First-principles data

HSE predicts that a vacancy of Si in Si2N2O (space group Cmc21) (net spin 0 μB at charge 0 and 1 μB at charge -1, in a metastable form at charge 0) (remark: one charge is never the lowest (negative U)) has a mass-weighted displacement ΔQ between the charge states (0/-1) of 3.41 amu^½ Å and a largest displacement of an atom between the charge states (0/-1) of 0.26 Å.
LAK on r2SCAN geometries gives an O atom (bonded to 4 In; to 3 In without the defect; 3.73 Å from the defect) at an O vacancy holding one H (charge +1; as H on metal; the missing O was bonded to 3 In; nearest metals In at 1.9 Å, In at 2.2 Å, In at 2.8 Å, In at 3.3 Å and In at 3.6 Å) in a-In–Ga–Zn–O with cation ratio In:Ga:Zn = 10:1:1 (remark: such values missed their lab check; a learned potential made the glass) a quadrupole coupling C_Q of ¹⁷O of -2.47 MHz.
rev-vdW-DF2//r2SCAN+rVV10 predicts that the etch step *WOCl + *Cl → WOCl2(g) (the W is an adatom, and takes Cl from the terrace) on W(110) with 3.5 Cl/nm² on the terrace (surface area of 1.13 nm² per cell) (remark: not checked against measurements; the open-shell product is less sure) has a reaction energy (to the separated products) of 6.05 eV, a desorption energy of the gaseous product of 4.98 eV and a desorption energy of the gaseous product (from its lowest adsorbed form found) of 5.29 eV.
HSE predicts that a Fe_i center in diamond cubic silicon (space group Fd-3m) (remark: a lower state may be missing; this method missed its lab check on levels) has a zero phonon line (hole capture at charge 0) of 0.70 eV, a relaxation energy (hole capture at charge 0) of 0.11 eV, a mean phonon energy (hole capture at charge 0) of 40 meV, a lower bound on the Huang Rhys factor (hole capture at charge 0) of 2.6, a classical barrier to nonradiative capture (hole capture at charge 0) of 0.84 eV and an emission peak if radiative (hole capture at charge 0) of 0.60 eV.
r²SCAN gives an O atom (bonded to 1 In and 3 Zn; 2.96 Å from the defect) at an O vacancy holding one H (charge +1; as H on metal; the missing O was bonded to 1 Ga and 2 Zn; nearest metals Ga at 1.9 Å, Zn at 2.1 Å, Zn at 2.2 Å, Zn at 3.0 Å and Ga at 3.0 Å) in amorphous InGaZnO4 of low density (5.24 g/cm³) (remark: not checked against measurements; a learned potential made the glass; includes a lasting rearrangement of the glass; without the cell's charged background, about 0.2 eV higher per unit of positive charge; with the core hole its sign may differ) an initial-state O 1s binding-energy shift (relative to its element's mean in the defect-free film) of -0.01 eV and an initial-state O 1s binding-energy shift (relative to the same atom without the defect) of 0.07 eV.
r2SCAN with HSE06 band edges gives interstitial Na in InAl7N8 (space group Cm) (an ordered alloy) (remark: a lower state may be missing) a highest stable charge of 1 e and a lowest stable charge of 0.00 e.
HSE06 on r2SCAN+rVV10 geometries predicts that the tetragonal (P42/nmc) phase of Hf0.5Zr0.5O2 doped with Ga on 12.5% of cation sites, with 3.12% of the O sites vacant for charge compensation (zero stress, one Hf14Zr14Ga4O62 special quasirandom structure (SQS)) (remark: not checked against measurements; the tetragonal cell is distorted, and is tetragonal only on average) has a computed band gap (counting any defect levels) of 5.38 eV.
r2SCAN+rVV10 predicts that the reaction Si-F + H2O → Si-OH + HF of one molecule with one Si-F bond in 7 at.% F-doped silica glass (SiOF) modeled as Si36F8O68 (for a single site chosen for its low-energy product, bond length 1.58 Å, the Si under attack bound to 1 F and 3 O and the departing F to 1 Si) (remark: this method missed its lab check on reaction energies; the glass is a bond-switching model) has a free energy of reaction (each gas at 1 bar, with the by-product removed to the gas, 25 °C) of 0.26 eV, a free energy of reaction (each gas at 1 bar, with the by-product removed to the gas, 400 °C) of 0.27 eV and a free energy of reaction (each gas at 1 bar, with the by-product removed to the gas, 900 °C) of 0.27 eV.
r²SCAN gives an O atom (bonded to 1 In and 2 Ga; 3.45 Å from the defect) at an O vacancy holding one H (charge +1; as H on metal; the missing O was bonded to 2 In and 2 Ga; nearest metals Ga at 1.8 Å, Ga at 2.2 Å, In at 2.3 Å, In at 2.7 Å and Ga at 3.5 Å) in non-crystalline In-Ga oxide of metal composition In:Ga = 1:2 (remark: such values missed their lab check; a learned potential made the glass; includes a lasting rearrangement of the glass) a quadrupole coupling C_Q of ¹⁷O of 5.71 MHz and a field-gradient asymmetry η of 0.42.
unimolecular rate theory on CCSD(T)//PBE0-D3(BJ) gives gaseous ZrCl3 (10 Pa in 100 Pa of N2) (remark: the same calculation in ωB97M-V missed its lab check on main-group rates; a ground state's spin is unsure) a log10 of an upper bound on the total one-step unimolecular decomposition rate in s⁻¹ (100 °C) of -56.3, a log10 of an upper bound on the total one-step unimolecular decomposition rate in s⁻¹ (200 °C) of -41.6, a log10 of an upper bound on the total one-step unimolecular decomposition rate in s⁻¹ (300 °C) of -32.1 and a log10 of an upper bound on the total one-step unimolecular decomposition rate in s⁻¹ (400 °C) of -25.5.
r²SCAN predicts that the (v_N–v_Si) defect complex in β-silicon nitride (N site, CN = 3 (Si), d_avg = 1.73 Å, M = 1 μB (q = -2), 0 μB (q = -3)) (remark: one charge is never the lowest (negative U)) has a mass-weighted displacement ΔQ between the charge states (-2/-3) of 1.14 amu^½ Å and a largest displacement of an atom between the charge states (-2/-3) of 0.14 Å.
HSE06 on r2SCAN+rVV10 geometries gives a free-standing (010) film of 6 cation layers cut from monoclinic (P21/c) Hf0.5Zr0.5O2 (Hf and Zr in alternate planes, with 2 NH3 taken up on each face per 27 Å² cell) (remark: this method missed its lab check; sensitive to the arrangement of H; the k-mesh can miss a band edge) an ionisation energy (from the bulk band edge, face with the higher vacuum level) of 5.46 eV and an ionisation energy (from the bulk band edge, face with the lower vacuum level) of 5.38 eV.
ωB97X-D3(BJ) gives gas-phase ligand exchange between Si(OCH3)4 and AlH3 to form SiH(OCH3)3 and AlH2(CH3O) a Si-H distance (new bond in the first product) of 1.48 Å, a Si-H Mayer bond order (new bond in the first product) of 0.97, a Hirshfeld charge on the Si in the first product of 0.50 e, a Al-O distance (new bond in the second product) of 1.69 Å, a Al-O Mayer bond order (new bond in the second product) of 1.17 and a Hirshfeld charge on the Al in the second product of 0.56 e.
r2SCAN-D4//ωB97X-D3(BJ) gives the gas-phase electron-impact dissociative ionization e + C2H5Br → C2H5⁺ + Br + 2e (parent molecule: bromoethane) a thermochemical threshold energy at 0 K of 11.11 eV.
r²SCAN predicts that V_Si at the Rh/Si-terminated B20 RhSi(100) surface (most stable termination, unreconstructed) (remark: this method missed its lab check on pure metals' adatoms) has a migration barrier (along the faster of two perpendicular surface axes) of 1.30 eV, an activation energy of diffusion, formation plus migration (along the faster of two perpendicular surface axes, stoichiometric crystal at 300 °C) of 1.91 eV, a migration barrier (along the slower of two perpendicular surface axes) of 1.70 eV and an activation energy of diffusion, formation plus migration (along the slower of two perpendicular surface axes, stoichiometric crystal at 300 °C) of 2.30 eV.
RPBE on r2SCAN geometries predicts that Ti migration by the interstitial mechanism in ZrN (space group Fm-3m) (remark: not checked against measurements) has a migration barrier (in all three dimensions) of 0.60 eV and a solution energy at the highest saddle (against bulk Ti) of 8.60 eV.
PBE0-D3(BJ)//ωB97X-D3(BJ) gives the gas-phase ion-pair formation e⁻ + SiH3(nBu) → SiH3⁻ + nBu⁺ (rearranged) + e⁻ (remark: not checked against measurements) a thermochemical threshold energy at 0 K of 9.18 eV.
GGA-PBEsol gives polar orthorhombic (Pca21) ZrO2 with Ga on 6.25% of the cation sites and F on 3.12% of the anion sites (stress-free, one quasi-random Zr30Ga2O62F2 cell, single domain, axis 1 the long one and 3 along the polarization as counted from fluorite) (remark: not checked against measurements) an elastic constant C44 of 73 GPa, an elastic constant C55 of 68 GPa and an elastic constant C66 of 104 GPa.
r²SCAN predicts that Sn on Mo's site at the top of the slip by 1/2[1-11] on (110) in molybdenum (space group Im-3m) has a Bader charge of Sn (on the site nearest the fault plane) of -0.25 e, a distance from Sn to its nearest atom (on the site nearest the fault plane) of 2.788 Å, a Bader charge of Sn (far from the fault) of -0.23 e, a distance from Sn to its nearest atom (far from the fault) of 2.801 Å and a relaxation volume (far from the fault) of 4.0 Å³.
PBE0-D3(BJ)//ωB97X-D3(BJ) gives the dissociative attachment process e + InHF → F⁻ + InH in the gas phase (remark: not checked against measurements) a thermochemical threshold energy at 0 K of 0.34 eV.
G₀W₀@r2SCAN + r2SCAN relaxation energies predicts that a N_O center in rhombohedral lithium niobate (space group R3c) (remark: an unsure finite-size correction; the host's gap is unsure; not converged with the cell's size; not checked against measurements) has a transition level above valence band (+5/+4) of 1.66 eV.
ωB97M-V/SMD//B3LYP-D4 with no outer waters gives the aqueous equilibrium [Sn(H2O)5]²⁺ + C2H6O7P2²⁻ ⇌ [Sn(C2H6O7P2)(H2O)3] + 2 H2O (ligand, in any protonation state: 1-hydroxyethane-1,1-diphosphonate) (remark: this method missed its lab check; the method's mean absolute error on like measurements is 8.1 log units) a log10 of the binding constant at 25 °C of 19.4 and a standard Gibbs energy of reaction at 25 °C of -110.7 kJ/mol.
harmonic transition-state theory on RPBE//rev-vdW-DF2 predicts that the reaction COOH* → CO* + OH* on N/Ti-terminated TiN(100) (remark: the saddle is mainly another motion than the bond's breaking) has a log10 of the forward rate constant in s⁻¹ (200 °C) of 8.1, a log10 of the forward rate constant in s⁻¹ (300 °C) of 8.9, a log10 of the forward rate constant in s⁻¹ (400 °C) of 9.5 and a log10 of the backward rate constant in s⁻¹ (300 °C, per site at unit coverages) of 2.1.
r²SCAN predicts that interstitial hydrogen near the interfaces of Si3N4 with the two polar faces of GaN (0.0 Å into the amorphous Si3N4 from interface 2, the N face, (000-1), of GaN against Si3N4, bonded to 1 N at charge +1, bonded to 1 N at charge -1) (remark: one site in one model; one charge is only metastable; the H stays a proton, with its electrons on the stack's own atoms; the same calculation in HSE06 missed its lab check) has a transition level above valence band of GaN (0/-1) of 0.22 eV.
PBE0-D3(BJ)//ωB97X-D3(BJ) predicts that the gas-phase reaction e + InH(OH2) → In(OH2) + H⁺ + 2e (remark: not checked against measurements) has a thermochemical threshold energy at 0 K of 16.14 eV.
r2SCAN+rVV10//rev-vdW-DF2 predicts that CH3NCH2 on Al/Rh-terminated RhAl(110) (remark: the same calculation in rev-vdW-DF2 missed its lab check on binding energies) has a harmonic free energy of adsorption at 10 Pa (200 °C) of -0.10 eV, a harmonic free energy of adsorption at 10 Pa (300 °C) of 0.17 eV and a harmonic free energy of adsorption at 10 Pa (400 °C) of 0.45 eV.
B2GP-PLYP-D3(BJ)//ωB97X-D3(BJ) gives the gas-phase dissociative ionization e⁻ + SiMe3(OCH2CF3) → SiMe2(OCH2CF3) + CH3⁺ + 2 e⁻ (remark: not checked against measurements) a thermochemical threshold energy at 0 K of 13.68 eV.
r2SCAN ΔSCF on HSE06 geometries gives an N atom (bonded to 3 Al at 1.91 to 1.95 Å and 1 Ga at 1.97 Å; 3.5 Å into the Al0.25Ga0.75N from the interface at the N face (000-1) of Al0.25Ga0.75N) in a stack of Al2O3 on Al0.25Ga0.75N(0001) (remark: atoms' shifts narrowly missed their lab check; one small model of the interface; the glass has partly ordered) a core-level N 1s binding-energy shift (relative to the mean line inside the Al0.25Ga0.75N) of -0.08 eV.
GGA-PBEsol gives Mn_4 cluster on the clean GaN(10-10) surface (adsorbed without reacting with the surface) (remark: the same calculation in r2SCAN+rVV10 missed its lab check; a much lower form may have been missed; the flat form isn't level) an energy of the heaped or upright form less the flat-lying form of 0.99 eV.
r²SCAN gives an O atom (bonded to 3 Ga; 3.49 Å from the defect) at interstitial H (charge -1; as H on metal; nearest metals In at 1.8 Å, In at 2.0 Å, Ga at 2.8 Å, In at 3.1 Å and Zn at 3.2 Å) in a-In–Ga–Zn–O with cation ratio In:Ga:Zn = 2:2:1 (remark: not checked against measurements; a learned potential made the glass; usually not the lowest form at this charge; without the cell's charged background, about 0.2 eV higher per unit of positive charge; with the core hole its sign may differ) an initial-state O 1s binding-energy shift (relative to its element's mean in the defect-free film) of 0.31 eV and an initial-state O 1s binding-energy shift (relative to the same atom without the defect) of -0.02 eV.
ωB97M-V//ωB97X-D3(BJ) gives the gas-phase dissociation SiCl3(dmae)⁺ → SiCl2(dmae)⁺ + Cl (dmae: 2-dimethylaminoethoxo) (remark: not checked against measurements) a dissociation energy at 0 K of 1.54 eV.
HSE gives aluminum–germanium co-doped tetragonal ZrO2 (P42/nmc), on 6.25% and 3.12% of cation sites respectively, with 1.56% of O sites vacant as compensation (zero stress, one Zr29Al2GeO63 special quasirandom structure (SQS)) (remark: not checked against measurements; the tetragonal cell is distorted, and is tetragonal only on average) a shortest edge of the pseudocubic cell of 5.068 Å, a middle edge of the pseudocubic cell of 5.068 Å and a longest edge of the pseudocubic cell of 5.191 Å.